At the r²SCAN level, PtAu (space group #187) (uniaxial strain ε = +0.5% along [0001]) shows a mean density of states in a window of roughly ±0.2 eV centred on EF of 0.462 states/eV per atom, a ⟨vF⟩ of 8.035 10⁵ m/s, an elastic strain energy of 0.287 meV atom⁻¹ and a uniaxial stress (tension positive) of 0.847 GPa.
At the GGA-PBE level, In7PAs6 (space group #160) shows a mass per unit volume of 5.228 g/cm³, a mean NN distance of 2.656 Å, a lattice parameter a of 4.353 Å, a unit-cell edge length c of 74.58 Å and a ⟨dNN⟩ (In site, 4-fold coordination) of 2.665 Å.
At the r²SCAN level, Pb2NbZrO6 (space group P4/mmm) shows a mass per unit volume of 8.295 g/cm³, a mean NN distance of 2.203 Å, a lattice parameter a of 5.815 Å, a unit-cell edge length c of 4.112 Å and a ⟨dNN⟩ (Nb site, 6-fold coordination) of 2.024 Å.
According to DFT-LDA, CuZnO2 (space group #115) ((001) in-plane biaxial strain of +2%) has a mean density of states in a window of roughly ±0.2 eV centred on EF of 0.593 states/eV per atom, an elastic strain energy of 1.771 meV atom⁻¹ and a mean in-plane stress (negative in compression) of 1.353 GPa.
According to GGA-PBE, SiGe (space group #119) has a mean density of states in a window of roughly ±0.2 eV centred on EF of 0.373 states/eV per atom and a ⟨vF⟩ of 13.09 10⁵ m/s.
According to DFT-LDA, LiFeF3 (space group #36) ((001) in-plane biaxial strain of -1.2%) has a lattice parameter a of 2.685 Å, a b of 14.64 Å, a unit-cell edge length c of 4.895 Å, a mass per unit volume of 4.136 g/cm³, a mean NN distance of 1.910 Å and a minimum first-shell distance around F of 1.858 Å.
According to GGA-PBEsol, sodium hexafluoroantimonate (space group #225) (remark: doubtful) has a hole effective mass (harmonic mean over directions) of 5.106 m_0.
According to PET-OMAD-S (machine-learned potential), Cd5Se2Te3 (space group #12) has an E_form of -0.33 eV/atom.
According to GGA-PBE, Hf3ZrO8 (space group P-4m2) (+1% uniaxial strain along [100]) has an average volume per atom of 11.3 Å³/atom.
According to GGA-PBEsol, NbWO4 (space group #31) ([100]–[001] shear strain: +4.5%) has a mean density of states in a window of roughly ±0.4 eV centred on EF of 0.417 states/eV per atom, an elastic strain energy of 8.312 meV atom⁻¹ and a shear stress σs of 5.215 GPa.
According to GGA-PBE, Ni3Cu3Sn2 (space group Amm2) (-1.5% biaxial strain in the (001) plane) has a calculated Eg of 0.00 eV.
At the GGA-PBE level, zinc-blende gallium arsenide (space group #216) shows a mass per unit volume of 5.061 g/cm³, a mean NN distance of 2.489 Å, a lattice parameter a of 5.747 Å and a ⟨dNN⟩ (As site, 4-fold coordination) of 2.489 Å. As measured, it has a density of 5.32 g/cm³ (zincblende, 300 K) and a = 5.65 Å (300 K).